Compound, Space group, Functional, Result
tetragonal LiAcPb2Se4, "I4/mmm, No. 139", DFT (r2SCAN), crystallographic density Dx 6.877 g/cm^3; mean nearest-neighbour (NN) spacing 3.039 Å; lattice parameter a 6.166 Å; cell length c 12.25 Å; avg. NN distance at the Li site (6 neighbors) 3.053 Å
monoclinic AgHgPTe4, "Pc, No. 7", DFT (r2SCAN), crystallographic density Dx 6.485 g/cm^3; mean nearest-neighbour (NN) spacing 2.585 Å; lattice parameter a 6.992 Å; lattice constant b 7.217 Å; cell length c 10.90 Å; β angle of the conventional unit cell 127.7 degrees
tetragonal SrCuAgTe2, "I-4m2, No. 119", hybrid DFT (HSE06), crystallographic density Dx 6.454 g/cm^3; mean nearest-neighbour (NN) spacing 2.949 Å; Ag–neighbour distance averaged over the 8 closest atoms 2.903 Å; Cu–neighbour distance averaged over the 8 closest atoms 2.903 Å
tetragonal NaCd2GaO4, "I-42m, No. 121", DFT (r2SCAN), crystallographic density Dx 5.455 g/cm^3; mean nearest-neighbour (NN) spacing 1.998 Å; lattice parameter a 5.215 Å; avg. NN distance at the Na site (4 neighbors) 2.335 Å